## wurtzite CdTe in No. 186, +1.5% shear strain between [0001] and [1-100]
PET-OMat-S (machine-learned potential) results
E_strained − E_unstrained: 0.242 meV per atom
shear stress τ: 0.154 GPa

## orthorhombic Al11Ga in No. 38, +3.38% shear strain between [010] and [001]
PET-MAD-S 1.6 (machine-learned potential) results
E_strained − E_unstrained: 1.674 meV per atom
shear stress τ: 1.020 GPa

## HfTiZr2O8 in P-1, +3% biaxial strain in the (001) plane
DFT-r2SCAN results
E_strained − E_unstrained: 22.35 meV per atom
average in-plane stress (tensile positive): 9.700 GPa

## orthorhombic Cl3KNa2 in No. 71, +3% uniaxial strain along [100], other dimensions held
DFT-PBEsol results
E_strained − E_unstrained: 1.641 meV per atom
tension-positive uniaxial stress: 1.101 GPa

## cubic F2Sr, +0.5% biaxial strain in the (001) plane
MACE-MPA-0 (machine-learned potential) results
E_strained − E_unstrained: 0.350 meV per atom
average in-plane stress (tensile positive): 0.655 GPa

## tetragonal BaO6SrTi2 in No. 123, +1.5% shear strain between [110] and [001]
SevenNet-0 (machine-learned potential) results
E_strained − E_unstrained: -0.276 meV per atom
shear stress τ: 1.203 GPa

## S2Sn, freestanding sheet, +3% biaxial strain in its plane
rSCAN results
E_strained − E_unstrained: 18.96 meV per atom
avg. in-plane σ_2D (tension > 0): 2.582 N/m

## hcp Cu in No. 194, +3% uniaxial strain along [11-20]
EAM (force field) results
E_strained − E_unstrained: 3.370 meV per atom
tension-positive uniaxial stress: 2.800 GPa